Simulation summary

Compound  Symmetry  System  Method  Remark  Result
o-HfO2  Pca21  complex of La substituting for Hf and the H interstitial (La_Hf–H_i), charge -1, spin 1/2, about C1 symmetry  DD-PBE0 on HSE06 geometries  this charge is never the stable one; the electron may be partly the host's own  total spin-up minus spin-down population of the H atoms 0.50 electrons; total spin-up minus spin-down population of the Hf atoms 0.06 electrons; total spin-up minus spin-down population of the La atoms 0.01 electrons; total spin-up minus spin-down population of the O atoms 0.43 electrons
cubic Y2O3  Ia-3  complex of Si substituting for Y and the H interstitial (Si_Y–H_i), charge +1, spin 1/2, on the Y site with 6 O at a mean 2.28 Å, about C1 symmetry  HSE  this charge is never the stable one  total spin-up minus spin-down population of the H atoms 0.25 electrons; total spin-up minus spin-down population of the O atoms 0.36 electrons; total spin-up minus spin-down population of the Si atoms 0.37 electrons; total spin-up minus spin-down population of the Y atoms 0.02 electrons
ordered Hf0.5Zr0.5O2  Pc  complex of Ta substituting for Hf and the H interstitial (Ta_Hf–H_i), polar orthorhombic phase, Hf and Zr in alternate (001) planes, charge +1, spin 1/2, about C1 symmetry  r2SCAN on HSE06 geometries  this charge is never the stable one  total spin-up minus spin-down population of the H atoms 0.02 electrons; total spin-up minus spin-down population of the Hf atoms 0.02 electrons; total spin-up minus spin-down population of the O atoms 0.22 electrons; total spin-up minus spin-down population of the Ta atoms 0.64 electrons; total spin-up minus spin-down population of the Zr atoms 0.10 electrons